Calculations on Mg2YLuAu4Zn4 in P2/m (1 + 1 superlattice) with MS-PBEl yield a density of electronic states g(E) within roughly 0.4 eV on either side of the Fermi level of 0.413 states/eV per atom.
With TM, we obtain for Ru2NiAl in Fm-3m a density of electronic states g(E) within roughly 0.4 eV on either side of the Fermi level of 1.015 states/eV per atom.
With LDA, we obtain for Ca$_2$Ag$_3$Ga in R$\bar{3}$m, #166 a density of electronic states g(E) within roughly 0.4 eV on either side of the Fermi level of 0.504 states/eV per atom.
Calculations on MnP-type IrSi in Pnma, #62 with PBEsol yield a density of electronic states g(E) within roughly 0.4 eV on either side of the Fermi level of 0.428 states/eV per atom.
With r2SCAN, we obtain for SrMgNiPdSi$_2$ in P2/m, #10 (1/1 superlattice) a density of electronic states g(E) within roughly 0.4 eV on either side of the Fermi level of 0.413 states/eV per atom.
Calculations on Cu$_3$AsSe$_4$ in P$\bar{4}$3m, #215 with optB88-vdW yield a density of electronic states g(E) within roughly 0.4 eV on either side of the Fermi level of 0.476 states/eV per atom.
Calculations on PtPdCo$_3$ in Imm2, #44 with PBEsol yield a density of electronic states g(E) within roughly 0.4 eV on either side of the Fermi level of 1.029 states/eV per atom, a spin polarization near the Fermi level of -55.76 % and a largest atomic spin magnetic moment of 1.875 μB.
With r2SCAN, we obtain for K$_2$AgF$_5$ in P4/mmm, #123 a density of electronic states g(E) within roughly 0.4 eV on either side of the Fermi level of 0.431 states/eV per atom.
Calculations on hcp Ru in P6$_3$/mmc, #194 with LDA yield a density of electronic states g(E) within roughly 0.4 eV on either side of the Fermi level of 0.821 states/eV per atom.
Calculations on PtAg$_3$ in Pm$\bar{3}$m, #221 with rSCAN (remark: doubtful) yield a density of electronic states g(E) within roughly 0.4 eV on either side of the Fermi level of 0.258 states/eV per atom.
With PBEsol+SOC, we obtain for CdHgTe2 in P4/mmm (1 + 1 superlattice) a density of electronic states g(E) within roughly 0.4 eV on either side of the Fermi level of 0.472 states/eV per atom.
With rMS-RPBEl, we obtain for ZrTaC2 in R-3m (1 + 1 superlattice) a density of electronic states g(E) within roughly 0.4 eV on either side of the Fermi level of 0.271 states/eV per atom.
With HSE06, we obtain for Co$_6$NiPt in P4/mmm, #123 (2/2 superlattice) a density of electronic states g(E) within roughly 0.4 eV on either side of the Fermi level of 0.422 states/eV per atom, a spin polarization near the Fermi level of -53.66 % and a largest atomic spin magnetic moment of 2.128 μB.
Calculations on Pd$_2$AlCu in Pmmm, #47 (3/3 superlattice) with SG4 yield a density of electronic states g(E) within roughly 0.4 eV on either side of the Fermi level of 0.286 states/eV per atom.
With TM, we obtain for Sc3SiS2 in Immm a density of electronic states g(E) within roughly 0.4 eV on either side of the Fermi level of 0.322 states/eV per atom.
Calculations on Sc$_6$In$_2$CN in P4/mmm, #123 (1/1 superlattice) with SCAN yield a density of electronic states g(E) within roughly 0.4 eV on either side of the Fermi level of 0.364 states/eV per atom.